Computed values

SrAs2Se2S2 (P1) by PET-OMAD-S (machine-learned potential) → B_0 22 GPa